According to r2SCAN+rVV10 shifted to the HSE06 gap, YBaCsCl₆ (P3̄1c) has a refractive index at long wavelengths of 1.61, an electronic permittivity of 2.58, a refractive index at 589 nm of 1.63, a birefringence at long wavelengths of 0.022, a birefringence at 589 nm of 0.023 and a Abbe number of 44. At the r2SCAN shifted to the HSE06 gap level, SrCCl (C2/m) shows a refractive index at long wavelengths of 1.76, an electronic permittivity of 3.11, a refractive index at 589 nm of 1.79, a birefringence at long wavelengths of 0.126, a birefringence at 589 nm of 0.140 and a Abbe number of 37. At the r2SCAN+rVV10 shifted to the HSE06 gap level, Ag2GeBr4 (Fdd2) shows a refractive index at long wavelengths of 2.28, an electronic permittivity of 5.20, a refractive index at 589 nm of 2.40, a birefringence at long wavelengths of 0.059, a birefringence at 589 nm of 0.073 and a Abbe number of 13. According to r2SCAN+U shifted to the HSE06 gap, Ba₂CoB₂O₆ (C2/m) has a refractive index at long wavelengths of 1.82, an electronic permittivity of 3.31, a refractive index at 589 nm of 1.84, a birefringence at long wavelengths of 0.090, a birefringence at 589 nm of 0.096 and a Abbe number of 54. According to r2SCAN+rVV10 shifted to the HSE06 gap, ZrGeTe₃Se (Cmc2₁) has a refractive index at long wavelengths of 3.50, an electronic permittivity of 12.3, a refractive index at 589 nm of 3.81, a birefringence at long wavelengths of 0.387, a birefringence at 589 nm of 0.673 and an onset of direct absorption at 1 per μm of 1.14 eV. At the r2SCAN shifted to the HSE06 gap level, GeSe₂O₆ (Pa3̄) shows a refractive index at long wavelengths of 1.87, an electronic permittivity of 3.48, a refractive index at 589 nm of 1.90, a Abbe number of 42, an onset of direct absorption at 1 per μm of 5.42 eV and a calculated onset above band gap of 0.32 eV. According to r2SCAN+rVV10 shifted to the HSE06 gap, N₈H₂₀P₄O₁₂ (P1̄) has a refractive index at long wavelengths of 1.54, an electronic permittivity of 2.39, a refractive index at 589 nm of 1.55, a birefringence at long wavelengths of 0.024, a birefringence at 589 nm of 0.025 and a Abbe number of 81. According to r2SCAN+rVV10 shifted to the HSE06 gap, Zr₂MnK₂S₆ (C2/m) has a refractive index at long wavelengths of 2.41, an electronic permittivity of 5.79, a refractive index at 589 nm of 2.69, a birefringence at long wavelengths of 0.297, a birefringence at 589 nm of 0.551 and an onset of direct absorption at 1 per μm of 2.29 eV. According to r2SCAN shifted to the HSE06 gap, CaBa₂Si₂O₆ (R3̄m) has a refractive index at long wavelengths of 1.78, an electronic permittivity of 3.18, a refractive index at 589 nm of 1.81, a birefringence at long wavelengths of 0.001, a birefringence at 589 nm of 0.001 and a Abbe number of 40. At the r2SCAN shifted to the HSE06 gap+SOC level, CsLaMgI6 (P312) shows a refractive index at long wavelengths of 1.87, an electronic permittivity of 3.49, a refractive index at 589 nm of 1.93, a birefringence at long wavelengths of 0.035, a birefringence at 589 nm of 0.046 and a Abbe number of 19. At the r2SCAN shifted to the HSE06 gap level, CaCuCrS3 (P21/m) shows a refractive index at long wavelengths of 2.78, an electronic permittivity of 7.71, a refractive index at 589 nm of 3.17, a birefringence at long wavelengths of 0.213, a birefringence at 589 nm of 0.339 and an onset of direct absorption at 1 per μm of 1.79 eV. At the r2SCAN+rVV10 shifted to the HSE06 gap level, In₄MnCdS₈ (P4̄) shows a refractive index at long wavelengths of 2.33, an electronic permittivity of 5.42, a refractive index at 589 nm of 2.47, a birefringence at long wavelengths of 0.015, a birefringence at 589 nm of 0.020 and an onset of direct absorption at 1 per μm of 2.63 eV. According to r2SCAN+rVV10 shifted to the HSE06 gap, AgCl₄F (C2/c) has a refractive index at long wavelengths of 1.84, an electronic permittivity of 3.38, a refractive index at 589 nm of 1.90, a birefringence at long wavelengths of 0.443, a birefringence at 589 nm of 0.513 and a Abbe number of 16. According to r2SCAN shifted to the HSE06 gap, ZrNa₂GeO₅ (P2₁/c) has a refractive index at long wavelengths of 1.77, an electronic permittivity of 3.15, a refractive index at 589 nm of 1.80, a birefringence at long wavelengths of 0.033, a birefringence at 589 nm of 0.037 and a Abbe number of 38. At the r2SCAN shifted to the HSE06 gap level, TiHfMg₂N₄ (P2/m) shows a refractive index at long wavelengths of 2.83, an electronic permittivity of 8.02, a refractive index at 589 nm of 3.15, a birefringence at long wavelengths of 0.319, a birefringence at 589 nm of 0.450 and an onset of direct absorption at 1 per μm of 2.49 eV. At the r2SCAN shifted to the HSE06 gap level, Y₃Si₂O₆Cl₅ (C2/m) shows a refractive index at long wavelengths of 1.72, an electronic permittivity of 2.97, a refractive index at 589 nm of 1.75, a birefringence at long wavelengths of 0.044, a birefringence at 589 nm of 0.049 and a Abbe number of 46.